silver copper sulfide(010) (Pnma, #62) (top layer AgCuS, then AgCuS) was studied in r²SCAN, where its surface energy equals 0.3 J/m².

Within r²SCAN, Al2IrO6(100) (P42/mnm, #136) (top layer O (out of 3 O), then 2 O (out of 3 O) and Al2Ir) is found to have a surface energy of 1.7 J/m².

Within r2SCAN+U, the (0001) surface of CsV(SO4)2 (P-3) (ending in half a plane of Cs over O) is found to have a surface energy of 0.3 J/m².

Within r2SCAN+rVV10, the (0001) surface of Sn3As2Se6 (P-3) (ending in Sn over 3 Se) is found to have a surface energy of 0.3 J/m².

calcium tungstate(110) (I41/amd, #141) (top layer 2 O, then CaW) was studied in r²SCAN, where its surface energy equals 0.6 J/m².

The (110) surface of BaPtSi (P213) (ending in Ba over BaPtSi) was studied in r²SCAN, where its surface energy equals 0.9 J/m².

Within r2SCAN+rVV10, anti-Th3P4-type Tb4Bi3(100) (top layer half a plane of Bi, then 2 Tb) is found to have a surface energy of 1.1 J/m².

YWB4(100) (Pbam, #55) (top layer B (out of YWB), then B, YW (out of YWB), B, B, B, B, YWB, B, B, YWB and B) was studied in r²SCAN, where its surface energy equals 2.8 J/m².